DFT results

crystal; space group; case; functional; result; measured
wurtzite BeO; P6_3mc, no. 186; biaxial ε∥ = +1%, (10-10) plane; r2SCAN meta-GGA; "lowest optical phonon at the zone centre (negative if imaginary) 335.8 cm⁻¹; mean electronic relative permittivity 2.952; long-wavelength refractive index (mean over directions) 1.718"; "unstrained BeO (P63mc): electronic permittivity = 3 (optical dielectric constant); unstrained BeO (bromellite (wurtzite type), P63mc): refractive index = 1.719 (at 589 nm)"
MgZn2Cl6; C2/m, no. 12; fixed MgCd2Cl6 cell; rVV10; lowest optical phonon at the zone centre (negative if imaginary) 45.61 cm⁻¹; -
KScO2; P6_3/mmc, no. 194; -; GGA-PBEsol; "lowest optical phonon at the zone centre (negative if imaginary) 75.90 cm⁻¹; mean electronic relative permittivity 3.929; long-wavelength refractive index (mean over directions) 1.982"; -
Ga2Al5As2Sb5; R3m; +2.4% uniaxial strain along [0001]; GGA-PBEsol; lowest optical phonon at the zone centre (negative if imaginary) 28.71 cm⁻¹; -